1. BaS3 (Aea2): r2SCAN+rVV10 effective electron mass in the b direction 0.68 m_e, effective electron mass in the c direction 0.85 m_e, electron effective mass me* along the a direction 7.8 m_e
2. CdCl2F2In2 (C2/m): r2SCAN+rVV10 electron effective mass me* at 2° to [10−1] 0.36 m_e, effective electron mass in the b direction 0.44 m_e, effective electron mass at 26° to the ab-plane normal 0.47 m_e
3. Cl4CoKRb (P21/m): r2SCAN+U+rVV10 electron effective mass along a direction 13° from [001] 25 m_e
4. Ba3As2P (P-62m): r2SCAN+rVV10 electron effective mass in the ab plane 0.94 m_e, effective electron mass in the c direction 0.13 m_e
5. C20H15OPS2 (P-1): r2SCAN+rVV10 electron effective mass me* at 17° to [110] 2.4 m_e, electron effective mass along [1−10] 4.1 m_e
6. Cs2LiLa(BO3)2 (Pbcm): r2SCAN effective electron mass in the c direction 1.2 m_e, electron effective mass me* along the a direction 1.3 m_e, effective electron mass in the b direction 1.7 m_e
7. Cl4Mo3S7 (P21/c): r2SCAN+rVV10 effective electron mass in the c direction 0.75 m_e, effective electron mass in the b direction 2.7 m_e, effective mass of electrons normal to the (100) plane 26 m_e
8. BaFMnSb (P4/nmm): r2SCAN+rVV10 electron effective mass in the ab plane 1.8 m_e, effective electron mass in the c direction 3.0 m_e
9. Cl7Cs2RbSr2 (I4/mmm): r2SCAN+rVV10 electron effective mass in the ab plane 0.44 m_e, effective electron mass in the c direction 0.48 m_e
10. FeMoNbO6 (P42nm): r2SCAN+U electron effective mass in the ab plane 2.4 m_e, effective electron mass in the c direction 15 m_e
11. Ce3CmZr4O14 (R-3m): r2SCAN+U electron effective mass in the ab plane 0.73 m_e, effective electron mass in the c direction 1.0 m_e
12. Ba3NpN4 (Pmn21): r2SCAN effective electron mass in the c direction 1.6 m_e, effective electron mass in the b direction 1.8 m_e
13. Br6LiRbTc (P-31c): r2SCAN+rVV10 electron effective mass in the ab plane 6.8 m_e, effective electron mass in the c direction 37 m_e
14. Cl2S2U (C2/m): r2SCAN+rVV10 electron effective mass me* at 13° to [101] 6.3 m_e, electron effective mass me* at 14° to [10−1] 20 m_e
15. Cl6CsNaZr (P-31c): r2SCAN+rVV10 electron effective mass in the ab plane 13 m_e, effective electron mass in the c direction 19 m_e
16. LiCaAlN2 (P21/c): r2SCAN effective electron mass at 2° to the ab-plane normal 0.45 m_e, effective electron mass in the b direction 0.67 m_e, me* (2° from [100]) 2.5 m_e
17. AsFMgSr (P4/nmm): r2SCAN electron effective mass in the ab plane 0.32 m_e, effective electron mass in the c direction 0.91 m_e
18. FeMg2O4 (Cmmm): r2SCAN+U effective electron mass in the c direction 0.87 m_e, electron effective mass me* along the a direction 2.0 m_e, effective electron mass in the b direction 3.1 m_e
19. B2Na2O10TeYb2 (P21/c): r2SCAN me* (9° from [100]) 21 m_e, effective electron mass at 9° to the ab-plane normal 41 m_e
20. C6H14O2S2 (P-1): r2SCAN+rVV10 electron effective mass me* at 4° to [1−10] 1.1 m_e, electron effective mass me* at 11° to [110] 5.0 m_e, effective electron mass at 8° to the ab-plane normal 13 m_e
21. CoGa2O6Ti (R3): r2SCAN+U electron effective mass in the ab plane 3.5 m_e, effective electron mass in the c direction 13 m_e
22. C26H20O4 (P-1): r2SCAN+rVV10 electron effective mass me* at 20° to [110] 3.7 m_e, electron effective mass me* at 15° to [1−1−1] 6.9 m_e, electron effective mass me* at 23° to [1−11] 20 m_e
23. Ag2F6Ti (P-31m): r2SCAN electron effective mass in the ab plane 8.9 m_e, effective electron mass in the c direction 11 m_e
24. Na2BeSiO4 (P21/c): r2SCAN electron effective mass me* at 14° to [10−1] 0.50 m_e, electron effective mass perpendicular to that direction 0.49 m_e
25. Bi2AuPuO8 (P-1): r2SCAN electron effective mass me* at 4° to [10−1] 1.1 m_e, electron effective mass me* at 21° to [1−11] 2.3 m_e, electron effective mass me* at 24° to [110] 2.9 m_e
26. Bi6O18TeTi3 (P1): r2SCAN electron effective mass me* at 8° to [110] 0.74 m_e, electron effective mass me* at 8° to [1−10] 0.80 m_e
27. AgI (P63mc): r2SCAN+rVV10 electron effective mass in the ab plane 0.30 m_e, effective electron mass in the c direction 0.20 m_e; vs experimental value: AgI (phase not stated): electron mass 0.53 m_e (weighted average over directions)
28. CoCs4O5Rb2Zn (Cm): r2SCAN+U effective electron mass in the b direction 0.41 m_e, electron effective mass along [101] 0.44 m_e, electron effective mass along [10−1] 0.52 m_e
29. Cs2Co3F8 (C2/m): r2SCAN+U effective electron mass in the b direction 37 m_e
30. CrFrK2O4 (I-42m): r2SCAN+U electron effective mass in the ab plane 2.3 m_e, effective electron mass in the c direction 4.2 m_e
31. LiYAsH (P4/nmm): r2SCAN electron effective mass in the ab plane 0.20 m_e, effective electron mass in the c direction 17 m_e
32. CeCs3Pu2Se6 (C2/m): r2SCAN+rVV10 effective electron mass in the b direction 11 m_e, electron effective mass me* along the a direction 15 m_e